Computed values

the gas-phase abstraction Rh(Me-amd)(CO)2 + NH2 → Rh(CH3NC(CH3)NCH2)(CO)2 + NH3, Me-amd: N,N'-dimethylacetamidinate; ωB97X-D3(BJ); Hirshfeld charge of Rh in the first product: 0.19 e; r(N–H) for the bond formed in the second product: 1.01 angstrom; second-product Mayer bond order for the newly created N–H bond: 1.00; Hirshfeld charge of the nitrogen atom in the second product: -0.33 e